First-principles data

Task: estimate the HISS result for a Si dangling bond (backed by three O) with added H near the interface of SiO2 on Si(001) (at a depth of 3.1 Å in amorphous SiO2 from interface 1) (remark: one site in one model; shallow levels aren't counted; a lower structure may be missing).
Answer: stable charge q for E_V ≤ E_F ≤ E_C of Si 0.00 e

Q: What does DFT-r2SCAN give for a Si dangling bond (backed by two Si and one O) with B in place of the Si near the interface of La-doped HfO2/SiO2 on Si(001) (0.4 Å from the bottom SiO2/Si(001) interface (interface 4), on the Si side) (remark: one site in one model; shallow levels aren't counted)?
A: The stable charge q for E_V ≤ E_F ≤ E_C of Si is 0.00 e.

Task: estimate the DFT-r2SCAN result for DB_Si (Si2O back-bond configuration) with added Cl near the HfO2/Si(001) interface (0.6 Å from the bottom HfO2/Si(001) interface (interface 2), on the Si side) (remark: one site in one model; shallow levels aren't counted; a lower structure may be missing).
Answer: stable charge q for E_V ≤ E_F ≤ E_C of Si 0.00 e

Q: What does TASK give for a near-interface N dangling bond back-bonded to two Si for Si4O5N2 on Si(001) (at a depth of 4.5 Å in amorphous Si4O5N2 from interface 2) (remark: one site in one model; shallow levels aren't counted)?
A: The stable charge q for E_V ≤ E_F ≤ E_C of Si is -1 e.